formula; case; method; remark; result
the gas-phase reaction Ru(chd)(CO)2 + Si(CH3)(OSiH3)3 → Ru(Si(OSiH3)3)(CH3)(chd)(CO)2; "second reactant: a molecular model of a methyl; surface modeled: a low-k organosilicate; chd: 1,3-cyclohexadiene"; transition-state theory with Eckart tunneling on ωB97M-V//ωB97X-D3(BJ); not checked against measurements; "decadic logarithm of the fraction of reactive collisions in the infinite-pressure limit at 100 °C -12.3; decadic logarithm of the fraction of reactive collisions in the infinite-pressure limit at 200 °C -11.4; decadic logarithm of the fraction of reactive collisions in the infinite-pressure limit at 300 °C -10.7; decadic logarithm of the fraction of reactive collisions in the infinite-pressure limit at 400 °C -10.3"
gas-phase ligand exchange Cu(Me-amd) + Al(CH3)3 → Cu(CH3) + Al(Me-amd)(CH3)2; Me-amd: N,N'-dimethylacetamidinate; transition-state theory with Eckart tunneling on ωB97M-V//ωB97X-D3(BJ); "not checked against measurements; in ωB97M-V at 300 °C it's limited by collisions, so only an upper bound; overstated, as the saddle lies below the reactants"; "decadic logarithm of the fraction of reactive collisions in the infinite-pressure limit at 100 °C 0.0; decadic logarithm of the fraction of reactive collisions in the infinite-pressure limit at 200 °C 0.0; decadic logarithm of the fraction of reactive collisions in the infinite-pressure limit at 300 °C 0.0; decadic logarithm of the fraction of reactive collisions in the infinite-pressure limit at 400 °C 0.0"
TiF₄ + SiH₂Cl₂ → Ti(SiHCl₂)F₃ + HF (silylation, gas phase); -; transition-state theory with Eckart tunneling on ωB97M-V//ωB97X-D3(BJ); not checked against measurements; "decadic logarithm of the fraction of reactive collisions in the infinite-pressure limit at 100 °C -35.0; decadic logarithm of the fraction of reactive collisions in the infinite-pressure limit at 200 °C -28.5; decadic logarithm of the fraction of reactive collisions in the infinite-pressure limit at 300 °C -24.3; decadic logarithm of the fraction of reactive collisions in the infinite-pressure limit at 400 °C -21.3"
the gas-phase abstraction Ru(chd)(CO)3 + NH2 → Ru(cyclo[CH2CHCHCHCHCH])(CO)3 + NH3; chd: 1,3-cyclohexadiene; transition-state theory with Eckart tunneling on ωB97M-V//ωB97X-D3(BJ); not checked against measurements; "decadic logarithm of the fraction of reactive collisions in the infinite-pressure limit at 100 °C -6.0; decadic logarithm of the fraction of reactive collisions in the infinite-pressure limit at 200 °C -5.6; decadic logarithm of the fraction of reactive collisions in the infinite-pressure limit at 300 °C -5.3; decadic logarithm of the fraction of reactive collisions in the infinite-pressure limit at 400 °C -5.1"
the gas-phase abstraction SiH(N(CH3)2)3 + OH → Si(N(CH3)2)3 + H2O; -; transition-state theory with Eckart tunneling on ωB97M-V//ωB97X-D3(BJ); overstated, as the saddle lies below the reactants; "decadic logarithm of the fraction of reactive collisions in the infinite-pressure limit at 100 °C -2.1; decadic logarithm of the fraction of reactive collisions in the infinite-pressure limit at 200 °C -2.5; decadic logarithm of the fraction of reactive collisions in the infinite-pressure limit at 300 °C -2.7; decadic logarithm of the fraction of reactive collisions in the infinite-pressure limit at 400 °C -2.8"
clean W(110) surface; reaction WOCl4 → WOCl* + Cl* + Cl* + Cl* (in which further bonds part too), 1.13 nm² slab cell, gas phase at 10 Pa; transition-state theory on r2SCAN+rVV10; "this method missed its lab check on sticking probabilities; an upper limit; no saddle was found"; decadic logarithm of the reaction probability per incident molecule at 250 °C 0.0
clean TiN(100); "reaction MoOCl4 → MoOCl3* + Cl* at a full inhibitor layer of butylphosphonic acid (bound by BuPO3H2 → PC4H10O3* + ½ H2; 5.6 per nm²), 1.78 nm² slab cell, gas phase at 10 Pa"; transition-state theory on rev-vdW-DF2//r2SCAN+rVV10; "not checked against measurements; a surface atom is drawn up, over an unknown barrier; each molecule is taken to wait as the bound ion; from a constrained structure, not a true saddle; its electronic state is in doubt; with estimated vibrations"; decadic logarithm of the reaction probability per incident molecule at 400 °C -45.4
the gas-phase ligand exchange Zn(CH3)2 + SiH2Cl2 → Zn(CH3)Cl + SiH2ClCH3; -; transition-state theory with Eckart tunneling on ωB97M-V//ωB97X-D3(BJ); not checked against measurements; "decadic logarithm of the fraction of reactive collisions in the infinite-pressure limit at 100 °C -18.8; decadic logarithm of the fraction of reactive collisions in the infinite-pressure limit at 200 °C -15.9; decadic logarithm of the fraction of reactive collisions in the infinite-pressure limit at 300 °C -13.9; decadic logarithm of the fraction of reactive collisions in the infinite-pressure limit at 400 °C -12.6"
a-SiO₂ with an OH site density of 4.1 sites/nm²; "reaction O-H* + HfCp2Me2 → O-Hf(C5H5)2Me* + CH4 (HfCp2Me2 = bis(cyclopentadienyl)dimethylhafnium) at a full inhibitor layer of bis(dimethylamino)dimethylsilane (bound by SiMe2(NMe2)2 + H* → SiC4H12N* + C2H7N; 2.1 per nm²), less one molecule per cell,, 1.45 nm² slab cell, gas phase at 10 Pa"; transition-state theory on r2SCAN+rVV10; "not checked against measurements; one patch of a glass that a learned potential made; the reference layer relaxed to a lower form; the slab has a lower form; with estimated vibrations"; decadic logarithm of the reaction probability per incident molecule at 250 °C -6.1
vapor-phase conversion of Rh(CH₂CHCH₂)₃ to Rh(CH₃N(CH₃)NH)(CH₂CHCH₂)₂ by protonolysis with (CH₃)₂NNH₂ (byproduct CH₃CHCH₂); -; transition-state theory with Eckart tunneling on ωB97M-V//ωB97X-D3(BJ); this method missed its lab check on rates; "decadic logarithm of the fraction of reactive collisions in the infinite-pressure limit at 100 °C -17.1; decadic logarithm of the fraction of reactive collisions in the infinite-pressure limit at 200 °C -15.1; decadic logarithm of the fraction of reactive collisions in the infinite-pressure limit at 300 °C -13.8; decadic logarithm of the fraction of reactive collisions in the infinite-pressure limit at 400 °C -12.8"
clean Mo(110) surface; "reaction MoO2Cl2 → MoO2Cl* + Cl* at a full inhibitor layer of (diethylamino)trimethylsilane (bound by SiMe3(NEt2) → C4H10N* + SiC3H9*; 1.3 per nm²), less one molecule per cell,, 1.54 nm² slab cell, gas phase at 10 Pa"; transition-state theory on optB88-vdW//r2SCAN+rVV10; "not checked against measurements; an upper limit; with estimated vibrations"; decadic logarithm of the reaction probability per incident molecule at 400 °C 0.0
gas-phase reaction Al(CH3)3 + cyclo[OSiH2OSiH2OSiH2OSiH2] → Al(OSiH2OSiH2OSiH2OSiH2CH3)(CH3)2; "second reactant: a molecular model of a siloxane ring of four Si; surface modeled: silica"; transition-state theory with Eckart tunneling on ωB97M-V//ωB97X-D3(BJ); not checked against measurements; "decadic logarithm of the fraction of reactive collisions in the infinite-pressure limit at 100 °C -10.5; decadic logarithm of the fraction of reactive collisions in the infinite-pressure limit at 200 °C -9.7; decadic logarithm of the fraction of reactive collisions in the infinite-pressure limit at 300 °C -9.1; decadic logarithm of the fraction of reactive collisions in the infinite-pressure limit at 400 °C -8.7"
gas-phase abstraction Ni(tmeda)Cl2 + SiH3 → Ni(tmeda)Cl + SiH3Cl; tmeda: tetramethylethylenediamine; transition-state theory with Eckart tunneling on ωB97M-V//ωB97X-D3(BJ) (ωB97X-V for some structures); "not checked against measurements; in ωB97M-V at 300 °C it's limited by collisions, so only an upper bound; overstated, as the saddle lies below the reactants"; "decadic logarithm of the fraction of reactive collisions in the infinite-pressure limit at 100 °C 0.0; decadic logarithm of the fraction of reactive collisions in the infinite-pressure limit at 200 °C 0.0; decadic logarithm of the fraction of reactive collisions in the infinite-pressure limit at 300 °C 0.0; decadic logarithm of the fraction of reactive collisions in the infinite-pressure limit at 400 °C 0.0"
gas-phase silylation Rh(EtCp)(chd) + SiH4 → Rh(SiH3)(chd) + EtCpH; EtCpH: 1-ethylcyclopentadiene, chd: 1,3-cyclohexadiene; transition-state theory with Eckart tunneling on ωB97M-V//ωB97X-D3(BJ); "not checked against measurements; part of the path wasn't followed, so the barrier may be higher"; "decadic logarithm of the fraction of reactive collisions in the infinite-pressure limit at 100 °C -24.0; decadic logarithm of the fraction of reactive collisions in the infinite-pressure limit at 200 °C -18.7; decadic logarithm of the fraction of reactive collisions in the infinite-pressure limit at 300 °C -15.9; decadic logarithm of the fraction of reactive collisions in the infinite-pressure limit at 400 °C -14.1"
TaI₅ + SiH₄ → Ta(SiH₃)I₄ + HI (silylation, gas phase); -; transition-state theory with Eckart tunneling on ωB97M-V//ωB97X-D3(BJ); not checked against measurements; "decadic logarithm of the fraction of reactive collisions in the infinite-pressure limit at 100 °C -19.2; decadic logarithm of the fraction of reactive collisions in the infinite-pressure limit at 200 °C -16.0; decadic logarithm of the fraction of reactive collisions in the infinite-pressure limit at 300 °C -13.9; decadic logarithm of the fraction of reactive collisions in the infinite-pressure limit at 400 °C -12.3"
amorphous Si₃N₄ with surface densities of 4.3 NH₂ and 4.3 NH per nm²; "reaction N-H* + HfCl4 → N-HfCl3* + HCl at a full inhibitor layer of butylamine (bound by BuNH2 → C4H11N*; 1.7 per nm²), 1.16 nm² slab cell, gas phase at 10 Pa"; transition-state theory on HSE06-D3(BJ)//r2SCAN+rVV10; "not checked against measurements; its edge-sharing tetrahedra may be unusually reactive; no saddle was found; one patch of a glass that a learned potential made; the products lie above the transition state; the slab has a lower form; with estimated vibrations"; decadic logarithm of the reaction probability per incident molecule at 250 °C 0.0
gas-phase reaction Si(CH3)2(N(CH3)2)2 + HOSiH2OSiH2OH → Si(CH3)2(N(CH3)2)(OSiH2OSiH2OH) + HN(CH3)2; "second reactant: a molecular model of a pair of neighbouring silanols; surface modeled: silica"; transition-state theory with Eckart tunneling on ωB97M-V//ωB97X-D3(BJ); "not checked against measurements; a proton relay through the neighboring OH wasn't searched, and can be far lower; part of the path wasn't followed, so the barrier may be higher"; "decadic logarithm of the fraction of reactive collisions in the infinite-pressure limit at 100 °C -11.6; decadic logarithm of the fraction of reactive collisions in the infinite-pressure limit at 200 °C -10.9; decadic logarithm of the fraction of reactive collisions in the infinite-pressure limit at 300 °C -10.5; decadic logarithm of the fraction of reactive collisions in the infinite-pressure limit at 400 °C -10.2"
the gas-phase addition MoO2I2 + SiH4 → MoO(SiH3)(OH)I2; -; transition-state theory with Eckart tunneling on ωB97M-V//ωB97X-D3(BJ); "not checked against measurements; may be far slower at low pressure"; "decadic logarithm of the fraction of reactive collisions in the infinite-pressure limit at 100 °C -27.9; decadic logarithm of the fraction of reactive collisions in the infinite-pressure limit at 200 °C -23.0; decadic logarithm of the fraction of reactive collisions in the infinite-pressure limit at 300 °C -19.7; decadic logarithm of the fraction of reactive collisions in the infinite-pressure limit at 400 °C -17.3"
gas-phase ligand-exchange reaction CuCl + Si₂H₆ → CuH + SiH₃SiH₂Cl; -; transition-state theory with Eckart tunneling on ωB97M-V//ωB97X-D3(BJ); not checked against measurements; "decadic logarithm of the fraction of reactive collisions in the infinite-pressure limit at 100 °C -6.0; decadic logarithm of the fraction of reactive collisions in the infinite-pressure limit at 200 °C -5.5; decadic logarithm of the fraction of reactive collisions in the infinite-pressure limit at 300 °C -5.2; decadic logarithm of the fraction of reactive collisions in the infinite-pressure limit at 400 °C -4.9"
gas-phase reaction WF6 + SiH3NHSiH3 → W(N(SiH3)2)F5 + HF; "second reactant: a molecular model of an imide bridge; surface modeled: silicon nitride"; transition-state theory with Eckart tunneling on ωB97M-V//ωB97X-D3(BJ); not checked against measurements; "decadic logarithm of the fraction of reactive collisions in the infinite-pressure limit at 100 °C -21.5; decadic logarithm of the fraction of reactive collisions in the infinite-pressure limit at 200 °C -18.2; decadic logarithm of the fraction of reactive collisions in the infinite-pressure limit at 300 °C -16.1; decadic logarithm of the fraction of reactive collisions in the infinite-pressure limit at 400 °C -14.5"
Zn(C₂H₅)₂ + SiHCl₃ → Zn(SiCl₃)(C₂H₅) + C₂H₆ (silylation, gas phase); -; transition-state theory with Eckart tunneling on ωB97M-V//ωB97X-D3(BJ); not checked against measurements; "decadic logarithm of the fraction of reactive collisions in the infinite-pressure limit at 100 °C -24.8; decadic logarithm of the fraction of reactive collisions in the infinite-pressure limit at 200 °C -20.9; decadic logarithm of the fraction of reactive collisions in the infinite-pressure limit at 300 °C -18.3; decadic logarithm of the fraction of reactive collisions in the infinite-pressure limit at 400 °C -16.4"
gas-phase ligand-exchange reaction Al(CH₃)₃ + Si₂H₆ → AlH(CH₃)₂ + CH₃SiH₂SiH₃; -; transition-state theory with Eckart tunneling on ωB97M-V//ωB97X-D3(BJ); not checked against measurements; "decadic logarithm of the fraction of reactive collisions in the infinite-pressure limit at 100 °C -18.2; decadic logarithm of the fraction of reactive collisions in the infinite-pressure limit at 200 °C -15.5; decadic logarithm of the fraction of reactive collisions in the infinite-pressure limit at 300 °C -13.7; decadic logarithm of the fraction of reactive collisions in the infinite-pressure limit at 400 °C -12.5"
hydroxylated monoclinic ZrO2(-111), with 4.5 bridging OH per nm²; "reaction O-H* + MoO2Cl2 → O-MoO2Cl* + HCl at a full inhibitor layer of (dimethylamino)trimethylsilane (bound by SiMe3(NMe2) + H* → SiC3H9* + C2H7N; 3.0 per nm²), less one molecule per cell,, 1.33 nm² cell, gas at 10 Pa"; transition-state theory on r2SCAN+rVV10; "not checked against measurements; from a constrained structure, not a true saddle; the products lie above the transition state; with estimated vibrations"; decadic logarithm of the reaction probability per incident molecule at 400 °C 0.0
Ru(0001)-(2×2)-O (0.25 ML, hcp sites); reaction MoO2Cl2 → MoO2Cl* + Cl*, 1.01 nm² slab cell, gas phase at 10 Pa; transition-state theory on r2SCAN+rVV10; "this method missed its lab check on sticking probabilities; an upper limit; no saddle was found"; decadic logarithm of the reaction probability per incident molecule at 250 °C 0.0
gas-phase formation of Al(CH₃)Cl₂ and CH₄ from Al(CH₃)₂Cl and HCl by protonolysis; -; transition-state theory with Eckart tunneling on ωB97M-V//ωB97X-D3(BJ); this method missed its lab check on rates; "decadic logarithm of the fraction of reactive collisions in the infinite-pressure limit at 100 °C -5.4; decadic logarithm of the fraction of reactive collisions in the infinite-pressure limit at 200 °C -5.1; decadic logarithm of the fraction of reactive collisions in the infinite-pressure limit at 300 °C -4.8; decadic logarithm of the fraction of reactive collisions in the infinite-pressure limit at 400 °C -4.6"
gas-phase ligand-exchange reaction SiBr₄ + AlH(CH₃)₂ → SiHBr₃ + Al(CH₃)₂Br; -; transition-state theory with Eckart tunneling on ωB97M-V//ωB97X-D3(BJ); "not checked against measurements; overstated, as the saddle lies below the reactants"; "decadic logarithm of the fraction of reactive collisions in the infinite-pressure limit at 100 °C -5.4; decadic logarithm of the fraction of reactive collisions in the infinite-pressure limit at 200 °C -5.4; decadic logarithm of the fraction of reactive collisions in the infinite-pressure limit at 300 °C -5.5; decadic logarithm of the fraction of reactive collisions in the infinite-pressure limit at 400 °C -5.5"
gas-phase reaction Hf(MeCp)2(CH3)2 + SiH3NHSiH3 → Hf(N(SiH3)2)(MeCp)2(CH3) + CH4; "second reactant: a molecular model of an imide bridge; surface modeled: silicon nitride"; transition-state theory with Eckart tunneling on ωB97M-V//ωB97X-D3(BJ); not checked against measurements; "decadic logarithm of the fraction of reactive collisions in the infinite-pressure limit at 100 °C -16.4; decadic logarithm of the fraction of reactive collisions in the infinite-pressure limit at 200 °C -14.7; decadic logarithm of the fraction of reactive collisions in the infinite-pressure limit at 300 °C -13.6; decadic logarithm of the fraction of reactive collisions in the infinite-pressure limit at 400 °C -12.7"
RuCl₃ + HCl abstraction channel of the gas-phase H + RuCl₄ reaction; -; transition-state theory with Eckart tunneling on ωB97M-V//ωB97X-D3(BJ); "not checked against measurements; in ωB97M-V at 300 °C it's limited by collisions, so only an upper bound; a ground state's spin is unsure; needs a change of spin, so may be far slower; a far lower saddle may exist; overstated, as the saddle lies below the reactants"; "log10 of the reaction probability per collision (100 °C, quartet path, high-pressure limit) 0.0; log10 of the reaction probability per collision (200 °C, quartet path, high-pressure limit) 0.0; log10 of the reaction probability per collision (300 °C, quartet path, high-pressure limit) 0.0; log10 of the reaction probability per collision (400 °C, quartet path, high-pressure limit) 0.0"
gas-phase oxygen transfer Ru(chd)(CO)2 + N2O → RuO(chd)(CO)2 + N2; chd: 1,3-cyclohexadiene; transition-state theory with Eckart tunneling on ωB97M-V//ωB97X-D3(BJ); "this method missed its lab check on rates; a lower saddle may exist"; "decadic logarithm of the fraction of reactive collisions in the infinite-pressure limit at 100 °C -20.5; decadic logarithm of the fraction of reactive collisions in the infinite-pressure limit at 200 °C -17.1; decadic logarithm of the fraction of reactive collisions in the infinite-pressure limit at 300 °C -14.8; decadic logarithm of the fraction of reactive collisions in the infinite-pressure limit at 400 °C -13.2"
gas-phase silylation Cu(acac)2 + Si2H6 → Cu(SiH3)(acac) + SiH3OC(CH3)(CHC(CH3)(O)); acac: acetylacetonate; transition-state theory with Eckart tunneling on ωB97M-V//ωB97X-D3(BJ); not checked against measurements; "decadic logarithm of the fraction of reactive collisions in the infinite-pressure limit at 100 °C -22.0; decadic logarithm of the fraction of reactive collisions in the infinite-pressure limit at 200 °C -18.4; decadic logarithm of the fraction of reactive collisions in the infinite-pressure limit at 300 °C -16.0; decadic logarithm of the fraction of reactive collisions in the infinite-pressure limit at 400 °C -14.4"
gas-phase reaction of PtCl₂(CO) with Si₂H₆ giving the oxidative-addition product Pt(SiH₃)₂Cl₂(CO); -; transition-state theory with Eckart tunneling on ωB97M-V//ωB97X-D3(BJ); "this method missed its lab check on rates; in ωB97M-V at 300 °C it's limited by collisions, so only an upper bound; overstated, as the saddle lies below the reactants; may be far slower at low pressure"; "decadic logarithm of the fraction of reactive collisions in the infinite-pressure limit at 100 °C 0.0; decadic logarithm of the fraction of reactive collisions in the infinite-pressure limit at 200 °C 0.0; decadic logarithm of the fraction of reactive collisions in the infinite-pressure limit at 300 °C 0.0; decadic logarithm of the fraction of reactive collisions in the infinite-pressure limit at 400 °C -0.1"
gas-phase ligand exchange Ir(acac)(CO)2 + Al(CH3)3 → Ir(CH3)(CO)2 + Al(acac)(CH3)2; acac: acetylacetonate; transition-state theory with Eckart tunneling on ωB97M-V//ωB97X-D3(BJ); "not checked against measurements; overstated, as the saddle lies below the reactants"; "decadic logarithm of the fraction of reactive collisions in the infinite-pressure limit at 100 °C -4.6; decadic logarithm of the fraction of reactive collisions in the infinite-pressure limit at 200 °C -4.9; decadic logarithm of the fraction of reactive collisions in the infinite-pressure limit at 300 °C -5.0; decadic logarithm of the fraction of reactive collisions in the infinite-pressure limit at 400 °C -5.1"